DFT results

- orthorhombic SrZn₂Ge₂O₇ (#31): r²SCAN density 4.66 g/cm³, energy above competing phases 65 meV/atom, cohesive energy 4.71 eV/atom
- tetragonal YMo₂Si₂C (#123): r²SCAN volume 15.6 Å³ per atom
- monoclinic CuTeSeCl (#14): r2SCAN+D4 density 5.01 g/cm³, energy above competing phases -23 meV/atom
- orthorhombic BiIrTe (#31): GGA-PBEsol density 12.13 g/cm³, states at Fermi level 0.17 per eV per atom [observed: BiIrTe (mayingite, Pa-3): density 12.77 g/cm³ (from X-ray cell)]
- Ca3Cu2Zn2P4 (P-3m1): r²SCAN energy of formation -0.93 eV per atom
- cubic Cs₃SbS₃ (#198): r2SCAN+rVV10 largest Brillouin figure n⁷p²/ρv 506 10⁻⁹ m² s/kg, change of the mean refractive index with pressure 51.05 10⁻³ per GPa, largest stress-optic coefficient 24.56 per TPa, largest acousto-optic figure of merit for longitudinal sound 62.67 10⁻¹⁵ s³/kg
- B2O3 (C2): HSE theoretical least direct gap 8.35 eV
- K3TaSe4 (I-43m): r2SCAN+rVV10 with independent particles and HSE06's gap electronic permittivity by independent particles 4.66, Abbe number 7.5, spread of the onset of absorption between polarisations 0.00 eV, limiting solar efficiency of a film 500 nm thick 6.8 %, absorption coefficient at 589 nm 0.00 per μm